Calculated properties

r2SCAN run on tetragonal VZrTaO6 (space group P42nm) finished: net magnetic moment μ = 0.22 Bohr magnetons per atom
HISS run on cubic CrGe4 (space group Im-3m) finished: cell volume per atom = 18.7 Å³ per atom